Within r²SCAN, Ra2AgF8 (space group Immm) is found to have a formation enthalpy of -2.69 eV/atom.